When a complex of a native N interstitial and Fe replacing Ga in hexagonal gallium(III) nitride (charge -1, spin 3/2, about Cs symmetry, nucleus: Ga with 4 N at 1.89 to 1.96 Å, 3.19 Å from the atom with the most spin, mean of 2 alike) is calculated with HSE06 (remark: the isotropic part lacks core polarization), the smallest-magnitude principal value of the ⁶⁹Ga hyperfine tensor is 7.28 MHz, the middle principal value of A(⁶⁹Ga) by magnitude is 8.32 MHz and the ⁶⁹Ga A-tensor eigenvalue of largest magnitude is 9.24 MHz.
We ran HSE06 on Cr replacing Ga in zinc blende gallium(III) arsenide (F-43m, No. 216) (charge 0, spin 3/2, about C3v symmetry, nucleus: Ga with 4 As at 2.45 to 2.47 Å, 3.99 Å from the atom with the most spin, mean of 6 alike) (remark: the isotropic part lacks core polarization) and found that its smallest-magnitude principal value of the ⁶⁹Ga hyperfine tensor is 20.5 MHz, its middle principal value of A(⁶⁹Ga) by magnitude is 20.9 MHz and its ⁶⁹Ga A-tensor eigenvalue of largest magnitude is 21.7 MHz.